gaseous Ti(GeH3)(NMe2)3, name: tris(dimethylamido)(germyl)titanium
functional: binary-encounter-Bethe (BEB) theory on Hartree-Fock orbitals with an ωB97M-V threshold
remark: not checked against measurements
peak electron-impact total ionization cross section (TICS): 30.9 Å²
peak position of the electron-impact ionization cross section: 73 eV